{"formula": "ferroelectric orthorhombic HfO2", "case": "Y–Zr defect pair (Y_Hf–Zr_Hf), charge +1, spin 1, about C1 symmetry, nucleus: Y with 7 O at 2.14 to 2.42 Å, part of the defect, 4.63 Å from the atom with the most spin", "xc": "r2SCAN on HSE06 geometries", "remark": "the electron may be partly the host's own", "net spin on the atom (in its Voronoi cell) [electrons]": 0.002}